Computed values

We ran DFT (PBEsol) on Ca2PdInN [P4/mmm] and found that its K0 is 74 GPa.

We ran rVV10 on SrCa2SiCl2 [Immm] and found that its K0 is 30 GPa.

We ran EAM (force field) on ZrW2Mo5 [I4/mmm] and found that its K0 is 259 GPa.

We ran DFT (PBEsol) on Ti5VAl2C4 [P3m1] and found that its K0 is 174 GPa.